First-principles data

sodium bismuth titanate [P4mm] | GLLB-SC | hole mass (harmonic mean over directions) 0.596 m_e
alpha-silicon nitride [P31c], -1.5% biaxial strain parallel to (11-20) | GFN1-xTB (tight binding) (remark: doubtful) | hole mass (harmonic mean over directions) 2.350 m_e
GaAlSb2 [Pm], +1.6% uniaxial strain along [010], other dimensions held | DFT-PBEsol (remark: doubtful: the gap is so narrow that the bands may be inverted) | hole mass (harmonic mean over directions) 0.063 m_e
Ga6InN7 [R-3m] | DFT-PBEsol (remark: doubtful) | hole mass (harmonic mean over directions) 0.637 m_e
ScIn2BN4 [C2/m] | revTPSS (remark: doubtful: the gap is so narrow that the bands may be inverted) | hole mass (harmonic mean over directions) 0.673 m_e
Cd2ZnCl6 [P-3m1], +4.5% strain applied along the [11-20] axis | GLLB-SC (remark: doubtful) | hole mass (harmonic mean over directions) 1.432 m_e
SrCaHf2O6 [P4/mmm], at 3 GPa | DFT-PBE (remark: doubtful) | hole mass (harmonic mean over directions) 1.288 m_e
Al2SeS [P3m1], at 4.5 GPa | r2SCAN+rVV10 | hole mass (harmonic mean over directions) 0.439 m_e
Al3P2As [Imm2] | DFT-PBE | hole mass (harmonic mean over directions) 0.320 m_e
ZnSnO2 [P4mm], fixed CdSnO2 cell | r2SCAN+rVV10 | hole mass (harmonic mean over directions) 1.170 m_e
pyrophanite (manganese titanate) | revTPSS (remark: doubtful) | hole mass (harmonic mean over directions) 3.134 m_e
SrPbZr2O6 [Pmm2] | DFT (r2SCAN) (remark: doubtful) | hole mass (harmonic mean over directions) 1.900 m_e